Computed values

GGA-PBEsol predicts that Cu3MgO4 in #65 has a total magnetic moment per atom of 0.16 μ_B/atom. HSE12 gives MnSrGe in #129 a total magnetic moment per atom of 1.35 μ_B/atom. optPBE-vdW gives a (001) film of CaRuO3 (about 8 Å thick) (remark: doubtful) a total magnetic moment per atom of 0.20 μ_B/atom. HSE03 predicts that the (110) facet of CuMoO4 (copper molybdate) in #63 (9.6 Å film) has a total magnetic moment per atom of 0.17 μ_B/atom. rev-vdW-DF2 gives CuCo in #166 a total magnetic moment per atom of 0.77 μ_B/atom. r²SCAN predicts that Pt3NbTi2 (001) in #74 (5.9 Å film) has a total magnetic moment per atom of 0.14 μ_B/atom. HSE gives a (010) film of Fe5Ni (about 15 Å thick ({110} on the underlying cubic axes), with Cr for the outermost Fe) (remark: doubtful: the result may owe much to the strain of another method's geometry) a total magnetic moment per atom of 2.55 μ_B/atom. r2SCAN+SOC gives ThCr2Si2-type Fe2NpGe2 (100) (4.0 Å film) (remark: doubtful) a total magnetic moment per atom of 0.09 μ_B/atom.